According to r²SCAN-D4/SMD//B3LYP-D4, the aqueous cleavage of the Si-N bond of SiF3-NHBH2 (a cluster model of SiBN) by HF2⁻ (3 further explicit waters, etchant at 1 mol/L, associative path) (remark: this method missed its lab check; no saddle was found, so a constrained structure stands in for it) has a ΔG of TS1 for Si-F bond formation at 25 °C with respect to the separate reactants of 21.9 kJ/mol.

At the ωB97M-V/C-PCM//B3LYP-D4 level, Si nitride Si-N scission by H3PO4 (Si(NH2)3-NH2 cluster, aqueous phase) (4 additional explicit water molecules, 1 M etchant, associative mechanism) (remark: this method missed its lab check; in ωB97M-V/SMD it lies below a neighboring minimum, so is no barrier from that side) shows a Gibbs free energy change at 25 °C from the isolated reactants to the third transition state (transfer of hydrogen) of -48.4 kJ/mol.

At the HSE06-D3//r²SCAN+rVV10 level, adsorbed H2O2 on fluorinated bixbyite-phase Y2O3(111) with a bridging F density of 3.1 nm⁻² (coverage 0.52 per nm², reacted: split into O2H (on Y) and H (on O), 1 O-H bond opened) (remark: not checked against measurements; other products may be lower) shows a reactive adsorption energy from the gas (negative if exothermic) of -2.20 eV.

According to HSE, Be on Al's site next to Mg on Al's site in wurtzite AlN in P63mc (in its lowest form at each charge) (remark: not checked against measurements) has a ΔE_form at ε_vol = -1.5% (hydrostatic), q = -1, EF at VBM of 14 meV, a ΔE_form at ε_vol = +1.5% (hydrostatic), q = -1, EF at VBM of -22 meV, a change in defect formation energy at -2% biaxial strain in the (001) plane for charge state -1, with the Fermi level at the VBM of 278 meV, a change in defect formation energy at +2% biaxial strain in the (001) plane for charge state -1, with the Fermi level at the VBM of -343 meV, a strain-induced shift in formation energy for the lowest-energy defect orientation, uniaxial stress along [100], -1% strain, q = -1, EF = E_VBM of 54 meV and a strain-induced shift in formation energy for the lowest-energy defect orientation, uniaxial stress along [100], +1% strain, q = -1, EF = E_VBM of -63 meV.

According to rev-vdW-DF2, an ordered monolayer of the thiol C11H25NS (R-SH → RS* + H*, R = 11-aminoundecyl, H* on a surface anion) on adsorbate-free rutile-type TiO2(110) (surface density 2.61 molecules per nm², 1 in each cell) (remark: this kind of calculation missed its lab check; sensitive to the slab's thickness; such changes were mostly too negative) has a coating-induced work function change Δφ from the vacuum level shift under flat-band conditions of -1.43 eV.

At the ωB97X-D3(BJ) level, the product complex of the gas-phase ligand exchange Mo((CH3)3CN)2(N(CH3)2)2 + AlH3 → MoH((CH3)3CN)2(N(CH3)2) + AlH2(N(CH3)2) (S = 0) shows an aluminum–nitrogen distance for the bond that the reaction forms of 1.92 Å and a Mayer bond order (MBO) of the Al–N bond created during the reaction of 0.67.

At the harmonic transition-state theory on optB88-vdW//rev-vdW-DF2 level, PtCl2(CO)2* → PtCl(CO)2* + Cl* on Si-terminated PtSi(011) (b < a < c) with 17.7 Pt nm⁻² preadsorbed (A = 1.58 nm²) (remark: the same calculation in rev-vdW-DF2 missed its lab check on clean surfaces' barriers; the surface itself rearranges; may be too fast, as any rise to the separated fragments isn't counted) shows a log10 of the fraction of gas-phase collisions with the surface that lead to reaction at 300 °C of 0.0.

According to HISS + one-dimensional multiphonon theory with HSE06 coupling, the fluorine–aluminum complex (F_i–Al_Si) in 4H-silicon carbide in P6_3mc, no. 186 (at the h site of Si, total magnetic moment 1 μ_B for q = -1 and 0 μ_B for q = -2) (remark: one charge is never the lowest (negative U); the pair isn't bound at some charges; such values missed their lab check badly, and real capture can be far faster) has a direct non-radiative multiphonon capture cross-section for electrons at 300 K, defect initially in charge state -1 of 2.3e-19 cm².

According to r²SCAN+rVV10, the etch step (*N)Si(OH)3 + H2O(g) → *NH + Si(OH)4(g) (H2O breaking the last Si-N back bond; once the site has reacted with 2 H2O; the site also has a dative bond to *NH2) on β-Si3N4(10-10) with 4.5 NH2 and 4.5 NH per nm² (1.32 nm² cell) has a N–H distance of the newly created bond at the product geometry of 1.02 Å.

According to HSE06-D3(BJ)//r²SCAN+rVV10, the etch step (*F)2(*O)(*OH)2AlF → the surface without it + AlF3(g) (AlF3 leaving; once the site has reacted with 3 HF) on clean alpha-Al2O3 (1-102) (in-plane cell area of 1.22 nm²) (remark: not checked against measurements; other bonds change too) has a rxn energy (to sep. products) of 3.92 eV and a desorption energy of the gas-phase product of 3.57 eV.

At the r²SCAN level, the recoil ejection of O from the surface of initially bare cubic TaN(100), then modified (added O: 2.6 per nm²) (topmost O, bonded to 1 surface Ta atom, initial velocity along the outward normal, 0.77 nm² supercell, T = 0 K) shows an interatomic distance in the O–Ta bond to the surface before momentum transfer of 1.72 Å, a q_Bader of the kicked O (before the kick) of -0.92 e and a pre-recoil average Bader net charge of the tantalum atoms bonded to it of 2.42 e.

According to GGA-PBEsol, Zn:Hf0.5Zr0.5O2 in the antipolar Pbca phase, 3.12 cation% Zn, with compensating V_O on 1.56% of O sites (in-plane lattice fixed to the polar phase's (111) plane at -2% biaxial strain, most stable orientation of this phase, one Zr16Hf15ZnO63 special quasirandom structure) (remark: not checked against measurements) has a total energy relative to the ferroelectric orthorhombic (Pca2_1) film of -16.9 meV per formula unit.

At the binary-encounter-Bethe (BEB) theory on G0W0 levels//ωB97X-D3(BJ) level, gaseous PdS (name: palladium monosulfide) (remark: not checked against measurements) shows a Maxwell-averaged electron ionisation rate coefficient ⟨σv⟩ at Te = 2 eV of 6.7e-16 m³/s, a Maxwell-averaged electron ionisation rate coefficient ⟨σv⟩ at Te = 3 eV of 4.3e-15 m³/s, a Maxwell-averaged electron ionisation rate coefficient ⟨σv⟩ at Te = 5 eV of 2.2e-14 m³/s and a Maxwell-averaged electron ionisation rate coefficient ⟨σv⟩ at Te = 10 eV of 9.3e-14 m³/s.

According to ωB97M-V//ωB97X-D3(BJ), the gas-phase dissociative electron attachment e⁻ + Hf(OMe)4(py) → Hf(OMe)3(py)⁻ (rearranged) + OCH3 (py: pyridine) (remark: not checked against measurements) has a thermodynamic energy threshold E_thr at 0 K of 3.46 eV.

According to r²SCAN, an O atom (bonded to 4 In; 3.87 Å from the defect) at interstitial H (charge +1; as a hydroxyl; nearest metals In at 2.7 Å, Zn at 2.7 Å, In at 2.8 Å, In at 2.9 Å and In at 3.2 Å) in amorphous In-Zn oxide (In:Zn = 5:1) (remark: not checked against measurements; a learned potential made the glass; includes a lasting rearrangement of the glass; without the cell's charged background, about 0.2 eV higher per unit of positive charge; with the core hole its sign may differ) has an initial-state oxygen 1s core-electron binding energy minus its mean value in the film without defects of 0.37 eV and an initial-state O 1s core-level shift (CLS) from the same atom's binding energy in the pristine structure of -0.09 eV.

At the ωB97M-V/C-PCM//B3LYP-D4 level, the aqueous cleavage of the B-O bond of B(OH)2-OSi(OH)3 (a cluster model of borosilicate glass) by HF2⁻ (6 further explicit waters, etchant at 1 mol/L, associative path) (remark: this method missed its lab check; in ωB97M-V/SMD it lies below a neighboring minimum, so is no barrier from that side) shows a Gibbs free energy change from the isolated reactants to the second transition state (hydrogen transfer) at 25 °C of 9.0 kJ/mol.

At the HSE06-D3(BJ) on r²SCAN+rVV10 geometries level, a bilayer of GaSe-type Ga2SeTe (Te-Ga-Ga-Se from the bottom) on SnSe2 midway between AbC AccA and AbC BaaB stacking (sites labeled bottom to top, uppercase for anions and lowercase for cations, strained to the same lattice parameter) (remark: not checked against measurements) shows a potential step (top vacuum minus bottom vacuum) of -234.9 mV.

According to ωB97M-V/C-PCM//B3LYP-D4, the aqueous cleavage of the Si-Si bond of SiH(OH)-SiH2 in the ring SiH(OH)(SiH2)5 (a cluster model of amorphous silicon) by HF2⁻ (3 further explicit waters, etchant at 1 mol/L, associative path) (remark: this method missed its lab check) has a product-complex free energy at 25 °C, referenced to the free reactants of -96.7 kJ/mol.

According to RPBE + transition-state theory with a kT/h prefactor, a Ge dangling bond (backed by two Si and one Ge) near the interface of SiO2 on relaxed Si0.5Ge0.5(001) (0.9 Å into the Si0.5Ge0.5 from interface 1, total charge 0, reaction: Ge-H + HF → Ge-F + H2) (remark: one path at one site in one model; not checked against measurements) has a log10 of the zero-point-energy-corrected forward reaction frequency in Hz (s⁻¹) at 125 °C of -7.2, a log10 of the zero-point-energy-corrected forward reaction frequency in Hz (s⁻¹) at 400 °C of 1.2, a log10 of the ZPE-corrected reverse rate constant in s⁻¹ at 125 °C of 2.5 and a log10 of the ZPE-corrected reverse rate constant in s⁻¹ at 400 °C of 7.0.

According to harmonic transition-state theory on rev-vdW-DF2, the reaction MoH2(cyclo[CCHCHCHCH])(Cp)* → MoH2(Cp)* + cyclo[CCHCHCHCH]* on Mo/N-terminated β-Mo2N(001) (remark: this method missed its lab check on barriers) has a log10 of the reverse reaction rate per site in s⁻¹ at unit coverages and 300 °C of 8.5.

At the harmonic transition-state theory on optB88-vdW//rev-vdW-DF2 level, the reaction Cu(hfac)(vtms)* → Cu(vtms)* + hfac* on Al-terminated θ-CuAl2(001) precovered with 1.6 hfac per nm² (1.83 nm² cell, hfac: hexafluoroacetylacetonate, vtms: vinyltrimethylsilane, SiC5H12) (remark: the same calculation in rev-vdW-DF2 missed its lab check on clean surfaces' barriers; the surface itself rearranges; the layer rearranges into a higher form than its reference, and a lower one may exist; may be too fast, as any rise to the separated fragments isn't counted) shows a log₁₀ of the forward rate constant kf (s⁻¹) at 200 °C of 2.7, a log₁₀ of the forward rate constant kf (s⁻¹) at 300 °C of 4.5 and a log₁₀ of the forward rate constant kf (s⁻¹) at 400 °C of 5.8.

According to rev-vdW-DF2, the band of the antisymmetric W-F stretch of F bonded to W (the lower in wavenumber of 2 such; one mode per cell) at the reacting site after the step O-SiMe3* + WF6 → O-WF5* + SiMe3F (earlier: SiMe3(NMe2) binds at O-H and loses NMe2 as HNMe2) on OH-terminated α-cristobalite SiO2(101) with 4.9 single Si-OH groups per nm² (simulation cell of 1.6 nm²) (remark: the product may have lower forms) has a mean bond length ⟨r⟩ of the stretching bonds of 1.889 Å.

According to r²SCAN+rVV10, the reaction Si-O + HBr → Si-Br + H-O of one molecule with one Si-O bond in Si30C10O55H30 model of organosilicate glass (SiCOH) with a methyl-to-silicon ratio of 1:3 (single typical site: bond length 1.61 Å, Si under attack with 4 O neighbors, departing O with 2 Si neighbors and a bond angle of 138°) (remark: this method missed its lab check on reaction energies; the glass is a bond-switching model) has a reaction energy relative to the gas-phase molecule and the pristine glass (negative = exothermic) of 1.27 eV.

At the PBE0-D3(BJ)//ωB97X-D3(BJ) level, the gas-phase dissociation SbH2(OSiMe3) → SbH(OSiMe3) + H (remark: not checked against measurements) shows an energy required to break the bond at T = 0 K of 2.61 eV.